Computed values

amorphous Ga2O3, O atom (bonded to 3 Ga; 1.76 Å from the defect) at an O vacancy (charge +2; the missing O was bonded to 3 Ga; nearest metals Ga at 1.8 Å, Ga at 2.5 Å, Ga at 2.5 Å, Ga at 2.5 Å and Ga at 3.1 Å) / r²SCAN (remark: such values missed their lab check; a learned potential made the glass; includes a lasting rearrangement of the glass) / ¹⁷O NMR quadrupolar coupling parameter C_Q 6.20 MHz / η (EFG) 0.35
amorphous multicomponent oxide with In, Ga and Zn cations in a mole ratio of 3:1:2, Zn atom (bonded to 5 O; to 6 O without the defect; 3.79 Å from the defect) at an O vacancy holding one H (charge -1; as H on metal; the missing O was bonded to 3 In; nearest metals In at 1.9 Å, In at 2.2 Å, In at 2.2 Å, Zn at 3.5 Å and Zn at 3.5 Å) / r²SCAN (remark: not checked against measurements; a learned potential made the glass; it may ionize in a larger cell; metals trap two of the electrons, and in HSE06 such forms are almost never as stable as charge +1; includes a lasting rearrangement of the glass; without the cell's charged background, about 0.2 eV higher per unit of positive charge; with the core hole its sign may differ) / initial-state ΔBE(Zn 1s) vs. the Zn mean in the defect-free film 0.26 eV / defect-induced initial-state shift in the Zn 1s binding energy of the same atom 0.20 eV
Ni interstitial in a-Si4O5N2, charge +1, Fermi level at mid-gap, mean over cells' lowest sites / r2SCAN+rVV10 on r2SCAN geometries (remark: not checked against measurements; a learned potential made the glass) / solution energy with respect to elemental bulk Ni 1.81 eV / solution energy relative to a free Ni atom -3.04 eV
(110)-cut slab of alpha-PbO2-type TiO2 (Pbcn) with 4 cationic layers and vacuum on both sides, indexed on a 4.5 × 5.5 × 4.9 Å cell, with 3 H2O taken up on each face per 35 Å² cell / r2SCAN on r2SCAN+rVV10 geometries (remark: not checked against measurements; some molecules are loosely bound and turn easily; sensitive to the arrangement of H) / absolute electrostatic potential energy difference between the vacuum regions on either side of the slab 0.40 eV
a-Ta2O5 functionalized with OH at 4.7 groups/nm², Si atom (in C3H9Si; bonded to 3 C, and to O of the surface) of reacted SiMe3Cl (split into C3H9Si (on O) and Cl (with no bond to the surface)), coverage 0.79 per nm² / HSE06 ΔSCF on r2SCAN+rVV10 geometries (remark: its lab check passed, but had no case like this; one small patch, and a learned potential made the glass; the surface is metastable, as it has a lower form; other products may be lower) / Si 2p3/2 binding energy (referenced to the vacuum level of the adsorbate-free surface, calibrated to one measured line) 105.03 eV
aqueous conversion of [Mo(H3SiO4)(OH)3(H2O)] (trigonal bipyramidal, triplet, ligand bound by 1 O, protonated at O ×3) to [MoO(H3SiO4)(OH)(H2O)3] (octahedral, singlet, ligand bound by 1 O, protonated at O ×3), balanced by liquid water; ligand, in any protonation state: silicate / ωB97M-V/SMD//B3LYP-D4 with no outer waters (remark: not checked against measurements) / standard Gibbs free energy change at 25 °C 33.6 kJ mol⁻¹
sinoite (Si2N2O), O_N-B_Si complex, charge +1, spin 1/2, about C1 symmetry, nucleus: O with 2 Si at 1.65 Å, part of the defect, 2.98 Å from the atom with the most spin / DD-PBE0 on HSE06 geometries / ¹⁷O isotropic hyperfine coupling constant 0.78 MHz / electron–nuclear dipolar coupling constant T for ¹⁷O (A∥ = A_iso + 2T) -0.34 MHz / ¹⁷O quadrupole coupling constant -4.75 MHz / Voronoi spin population of the atom 0.000 electrons
GaF3(01-12) at its fivefold site, reaction GaBr* + 2 F* → Ga vacancy + GaF2Br(g) at a top Ga atom (originally bonded to 5 F), 2.01 nm² cell / RPBE//r2SCAN+rVV10 (remark: not checked against measurements; a state may be metastable) / desorption energy (E_des) of the etch product 1.71 eV
amorphous multicomponent oxide with In, Ga and Zn cations in a mole ratio of 4:1:1, O atom (bonded to 3 In; 3.45 Å from the defect) at interstitial H (charge -1; as H on metal; nearest metals Zn at 1.6 Å, In at 1.9 Å, Ga at 2.8 Å, In at 2.9 Å and Ga at 3.0 Å) / LAK on r2SCAN geometries (remark: such values missed their lab check; a learned potential made the glass; usually not the lowest form at this charge; includes a lasting rearrangement of the glass) / ¹⁷O NMR quadrupolar coupling parameter C_Q 5.36 MHz
β-Si3N4(0001) with respective NH2 and NH surface densities of 6.0 and 6.0 nm⁻², reaction N-SiH2(NHtBu)* + H → N-SiH(NHtBu)* + H2 (hydrogen abstraction by a radical; following N-H* + SiH2(NHtBu)2 → N-SiH2(NHtBu)* + tBuNH2; the grafted Si is bonded to one NH of the surface), 1.50 nm² cell / r2SCAN+rVV10 (remark: not checked against measurements; no other adsorption site was searched) / adsorption energy prior to reaction (negative values indicate binding) -0.16 eV
clean GaN(10-10), reaction MeOH → OMe* + H* (dissociative adsorption), 0.99 nm² cell / HSE06-D3(BJ)//r2SCAN+rVV10 (remark: not checked against measurements) / adsorption energy prior to reaction, negative for binding -1.18 eV / reaction energy relative to the separated reactants -2.12 eV / product energy referenced to the separated reactants, at the energetically preferred site found -2.42 eV
reaction Ru(EtCp)(dmpd)* + O* → Ru(EtCp)* + CH3C(CH2)CHC(CH2)(CH3)O* on Ru(10-15), dmpd: 2,4-dimethylpentadienyl / harmonic transition-state theory on RPBE//rev-vdW-DF2 (remark: an adsorbate's ring lies on the surface, and has nearly left its metal; the saddle is only one stage's, and another may be higher; a lower path, on which other bonds change too, may exist; the barrier may be far too high, as the path may not begin at the reactant's lowest pose; DFT didn't follow the whole path) / base-10 logarithm of the per-site reverse rate constant in s⁻¹ at 300 °C and unit coverages -21.7
gas-phase ligand-exchange reaction WO2Cl2 + GeH4 → WH(O)2Cl + GeH3Cl / r2SCAN-D4//ωB97X-D3(BJ) (remark: not checked against measurements) / reaction enthalpy ΔHr (298 K) 73.1 kJ mol⁻¹
surface reaction SiHCl3(a) → SiHCl2(a) + Cl(a) on the Si termination of CoSi2(111) in the presence of 16.1 preadsorbed Si atoms per nm², 1.12 nm² cell / rev-vdW-DF2 (remark: this method missed its lab check on clean surfaces' barriers; it binds differently on the clean surface) / difference in gas-referenced transition-state energy between the covered and clean surfaces (covered − clean) -0.38 eV
Au at the Σ5 (001) twist grain boundary in bcc Mo, one solute atom per 0.99 nm² / GGA-PBEsol (remark: the same calculation in r2SCAN missed its lab check) / segregation energy at the most stable site, relative to a substitutional site in bulk Mo (negative = favorable segregation) -1.13 eV
bare siloxane-reconstructed α-quartz SiO2(0001), etch step (*O)3SiF + HF(g) + HF(g) → (*O)2SiF2 + *OH + HF(g) (HF breaking the Si-O back bond, with a second HF as the proton's relay; once the site has reacted with 1 HF), 1.44 nm² cell / HSE06-D3(BJ)//r2SCAN+rVV10 with a ωB97M-V cluster correction (remark: not checked against measurements) / E(slab with both reactants co-adsorbed) − E(slab) − ΣE(isolated molecules) -0.65 eV / net energy change from isolated reactants to isolated products 0.21 eV / ΔE_rxn from isolated reactants to adsorbed products (before desorption) -0.09 eV